PBEsol predicts that silicon carbide (SiC) (No. 216) (in biaxial tension in (110), equal strains in the plane, free along its normal) (remark: not checked against measurements) has a first-peak true stress of the perfect crystal in biaxial tension of 45.4 GPa and an engineering strain at the ideal biaxial strength of 18 %.